We ran transition-state theory on HSE06-D3(BJ)//r2SCAN+rVV10 on MoCl5 adsorbed on a full inhibitor layer of pinacolborane (bound by HBpin + H* → BC6H12O2* + H2; 2.8 per nm²), less one molecule per cell, on amorphous SiO2 with 4.1 OH per nm² (1.45 nm² cell, gas at 10 Pa) (remark: not checked against measurements; one patch of a glass that a learned potential made; the slab has a lower form; with estimated vibrations) and found that its log10 of the equilibrium fractional coverage by the intact molecule, ignoring reactions (400 °C) is -6.9.
When RuO4 adsorbed on a full inhibitor layer of CF3COOH (bound by CF3COOH → C2O2F3* + ½ H2; 6.3 per nm²) on clean Ru(0001) (1.57 nm² periodic slab, gas held at 10 Pa) is calculated with transition-state theory on optB88-vdW//r2SCAN+rVV10 (remark: not checked against measurements; it binds more strongly between the inhibitors; with estimated vibrations), the log10 of the equilibrium fractional coverage by the intact molecule, ignoring reactions (250 °C) is -9.1.
We ran transition-state theory on r2SCAN+rVV10 on MoOF4 adsorbed on a-Al2O3 slab with 7.2 surface OH per nm² (1.11 nm² periodic slab, gas held at 10 Pa) (remark: not checked against measurements; one patch of a glass that a learned potential made; the reference surface relaxed to a lower form; the slab has a lower form) and found that its log10 of the equilibrium fractional coverage by the intact molecule, ignoring reactions (250 °C) is 0.0.
We ran transition-state theory on optB88-vdW//r2SCAN+rVV10 on tricarbonyl(trimethylenemethane)ruthenium adsorbed on a full inhibitor layer of trichloro(propyl)silane (bound by Si(nPr)Cl3 + H* → SiC3H7Cl2* + HCl; 2.6 per nm²) on amorphous Si3N4 surface with 4.3 NH2 nm⁻² and 4.3 NH nm⁻² (1.16 nm² periodic slab, gas held at 10 Pa) (remark: not checked against measurements; one patch of a glass that a learned potential made; the slab has a lower form; with estimated vibrations) and found that its log10 of the equilibrium fractional coverage by the intact molecule, ignoring reactions (250 °C) is -6.5.
When tricarbonyl(trimethylenemethane)ruthenium adsorbed on a full inhibitor layer of butanal (bound by butanal → C4H7O* + ½ H2; 5.9 per nm²), less one molecule per cell, on clean Mo(110) (1.54 nm² periodic slab, gas held at 10 Pa) is calculated with transition-state theory on rev-vdW-DF2//r2SCAN+rVV10 (remark: not checked against measurements; with estimated vibrations), the log10 of the equilibrium fractional coverage by the intact molecule, ignoring reactions (250 °C) is -11.7.
When isopropoxodimethylaluminium adsorbed on a full inhibitor layer of (dimethylamino)trimethylsilane (bound by SiMe3(NMe2) → SiC5H14N* + ½ H2; 2.0 per nm²) on clean W(110) (1.48 nm² periodic slab, gas held at 10 Pa) is calculated with transition-state theory on rev-vdW-DF2//r2SCAN+rVV10 (remark: not checked against measurements; with estimated vibrations), the log10 of the equilibrium fractional coverage by the intact molecule, ignoring reactions (250 °C) is -9.7.
We ran transition-state theory on r2SCAN+rVV10 on H2O adsorbed on a full inhibitor layer of chlorotrimethylsilane (bound by SiMe3Cl + H* → SiC3H9* + HCl; 2.5 per nm²) on a-HfO2 slab with 6.7 surface OH per nm² (1.19 nm² periodic slab, gas held at 10 Pa) (remark: this method missed its lab check on layers' densities and losses; one patch of a glass that a learned potential made) and found that its log10 of the equilibrium fractional coverage by the intact molecule, ignoring reactions (250 °C) is -3.0.
We ran transition-state theory on optB88-vdW//r2SCAN+rVV10 on (cyclopentadienyl)tris(dimethylamido)hafnium adsorbed on a full inhibitor layer of methanethiol (bound by MeSH → CH3S* + ½ H2; 6.1 per nm²) on clean Cu(111) (1.48 nm² periodic slab, gas held at 10 Pa) (remark: not checked against measurements; with estimated vibrations) and found that its log10 of the equilibrium fractional coverage by the intact molecule, ignoring reactions (250 °C) is -7.2.
We ran transition-state theory on rev-vdW-DF2//r2SCAN+rVV10 on bis(ethylcyclopentadienyl)ruthenium adsorbed on a full inhibitor layer of acetic acid (bound by AcOH → C2H3O2* + ½ H2; 5.6 per nm²) on TiN(100) (clean surface) (1.78 nm² periodic slab, gas held at 10 Pa) (remark: not checked against measurements; with estimated vibrations) and found that its log10 of the equilibrium fractional coverage by the intact molecule, ignoring reactions (250 °C) is -10.6.